Crystal; Space group; System; Theory; Remark; Result
Cd3SeS2; #44; point defect Te_S, 1 in 10; GGA-PBEsol; doubtful: it relaxed to a cell whose proportions differ from the given one's by over 8%; energy of substitution 0.7 eV
MoNb3N4; #25; point defect V_Nb^0 (site 3 of 3), 32-atom cell; GGA-PBEsol; -; N(E) within ~0.4 eV of E_F 0.256 states/eV per atom
Co4Mo5TiSi6; #38; -; GGA-PBE; -; E_form -0.5 eV per atom
Hg3Cd3Se2Te4; #1; point defect Au_Hg (site 1 of 3), 1 in 6; LDA; doubtful: it includes the strain energy of another functional's geometry; energy of substitution 0.6 eV